Calculated properties

Calculations on orthorhombic PbHfSi$_2$O$_8$ (Pmmm) (at 7.5 GPa) with DFT (PBE) yield a mean atomic volume of 10.6 Å³/atom.